Computed values

hybrid DFT (HSE06) run on BaMgBO3F (space group P-6) finished: calculated minimum direct band gap = 6.87 eV, calculated energy gap including spin-orbit interaction = 5.96 eV, ρ = 4.21 g/cm³, energy above the convex hull of competing phases = 0 meV/atom
r2SCAN+rVV10 run on ordered AgAlSe0.5S1.5 (space group C2) finished: B0 = 69 GPa
DFT (r2SCAN) run on IrCu2O5(100) slab (space group C2/c) finished: surface formation energy = 0.76 J/m^2
DFT (r2SCAN) run on NbCoO4 (space group I41md) finished: ρ = 5.85 g/cm³, energy above the convex hull of competing phases = 68 meV/atom, cohesive energy (E_coh) = 5.92 eV/atom
the study of a defect (r2SCAN, against HSE06's band edges, with one trapped carrier's self-interaction removed) run on ordered BeTe0.75Se0.25 (space group P-4m2), Bi_{Se} center finished: ΔHf of the defect at EF = E_VBM + Eg/2 in its most favorable growth limit = 1.29 eV
DFT (r2SCAN) run on AlGa14MnO24 (space group P1) finished: ρ = 5.72 g/cm³, energy above the convex hull of competing phases = 9 meV/atom, cohesive energy (E_coh) = 5.02 eV/atom
hybrid DFT (HSE06) run on Li2SiO3 (space group Cmc21) finished: E_form = -2.63 eV/atom [experimental value: formation enthalpy = -1649.5 kJ/mol (single crystal, 298.15 K)]
DFT (r2SCAN) run on full-Heusler TiFe2Si finished: shear modulus = 171 GPa, elastic modulus (E) = 419 GPa
DFT (r2SCAN) run on VKOF4 (space group P21/c) finished: E_form = -3.07 eV/atom
RPBE run on Bi3In5(112) slab (space group I4/mcm) (remark: perhaps lowered by a distortion) finished: surface formation energy = 0.19 J/m^2
r2SCAN+U run on VRb2O3 (space group Cmce) finished: shear modulus = 16 GPa, elastic modulus (E) = 43 GPa
r2SCAN+rVV10 run on ordered Cd0.5Zn0.5Te0.75Se0.25 (space group C2), Mg_{i} center finished: lattice volume expansion due to a single magnesium interstitial = 22.3 Å³, Δμ_tot of the cell upon incorporation of a single Mg atom = 0.00 Bohr magnetons
r2SCAN+U+rVV10 run on LaNi2SbO6 (space group P-1), (001) surface finished: surface formation energy = 1.33 J/m^2
r2SCAN+rVV10 run on Ga2FeS4 (space group P-3m1) finished: net spin moment = 0.00 μ_B/atom
r2SCAN+rVV10 run on SnGe4Te4Se (space group R3m) finished: volume per atom = 27.2 Å^3/atom
r2SCAN+rVV10 run on SnBaP (space group P4/nmm) finished: ρ = 4.94 g/cm³, energy above the convex hull of competing phases = 26 meV/atom, cohesive energy (E_coh) = 3.96 eV/atom, total DOS at the Fermi energy = 0.34 per eV per atom
a search for surface states (r2SCAN+rVV10) run on SnMgCu2Te4 (space group I-42m) (remark: a narrow gap among heavy atoms, without spin-orbit coupling) finished: calculated extent of unoccupied surface states into the band gap = 0.00 eV, calculated intrusion of filled surface bands into the bulk gap = 0.00 eV, calculated energy range of the band gap covered by surface states = 0.00 eV
DFT (r2SCAN) run on TaSc2C2 (space group C2/c) finished: E_form = -0.72 eV/atom
DFT (r2SCAN) run on ordered Cd0.5Zn0.5Te0.25Se0.75(30-1) slab (space group C2) finished: ionization potential = 5.76 eV
DFT (r2SCAN) run on Ga3Fe2Y3O12 garnet, neutral V_{O} center finished: net moment change per monovacancy (ΔM_vac) = 0.00 Bohr magnetons
DFT (r2SCAN) run on Pb3Gd(111) slab (space group Pm-3m) finished: H2O adsorption energy ΔE_ads in the molecular state from r2SCAN = -0.80 eV
r2SCAN, against HSE06's band edges run on ordered MgSe0.5S0.5 (space group P-4m2), Mg_{i} center finished: ionisation energy of the defect's deepest level with respect to the closer band edge = 0.65 eV
HSEsol run on Ga2Sr3As4 (space group C2/c) finished: volume per atom = 26.3 Å^3/atom
the study of a defect (r2SCAN, against HSE06's band edges) run on ordered Sn0.25Ge0.5Si0.25 (space group I-42d), Ga_{i} center finished: ΔHf of the defect at EF = E_VBM + Eg/2 in its most favorable growth limit = 2.49 eV, energy to form the interstitial from its elemental reservoir at a mid-gap Fermi level = 2.49 eV